Calculated properties

Compound & Symmetry & Method & Elastic constant C11 [GPa] & Elastic constant C12 [GPa] & Elastic constant C13 [GPa] & Elastic constant C22 [GPa] & Elastic constant C23 [GPa] & Elastic constant C33 [GPa] \\
\hline
monoclinic Sc3Pt3Al8 & C2/m, monoclinic & r²SCAN & 189 & 83.5 & 81.4 & 213 & 96.8 & 198 \\